Simulation summary

HfZrZn4(100) (Immm, no. 71), film thickness 4.3 Å by HISS -> density of electronic states g(E) within roughly 0.2 eV on either side of the Fermi level 0.967 states/eV per atom
Hf2Zr3N4(10-10) (P-3m1, no. 164), film thickness 11.1 Å by HISS -> density of electronic states g(E) within roughly 0.2 eV on either side of the Fermi level 0.373 states/eV per atom
ScZrPtPd, slab cut parallel to the (110) plane, ca. 9 Å thick by N12 -> WF 3.30 eV
Sr5Ag3 (Fmmm, no. 69), Ba_Sr (4-fold site), 1 out of 20 by PET-OMat-S (machine-learned potential) -> substitutional energy 0.20 eV
InAl5PAs5 (P3m1, no. 156), neutral As_i, supercell size: 48 atoms, reference: pure elements by DFT-LDA (remark: doubtful: it includes the strain energy of another functional's geometry) -> energy of formation 2.43 eV
HfZr3VN5 (I4mm) by MACE-MPA-0 (machine-learned potential) (remark: not the ground state) -> compression modulus 250 GPa
Mg3HgTeSe3 (R3m) by r2SCAN meta-GGA -> enthalpy of formation -1.06 eV per atom
MgCu2-type PuAl2, neutral Al_Pu, 24-atom simulation cell by TM (remark: doubtful: the moment doesn't fit the electron count, so bands are partly filled on this k-mesh) -> net spin magnetisation per cell 36.84 Bohr magnetons, maximum atom-resolved spin moment 5.111 Bohr magnetons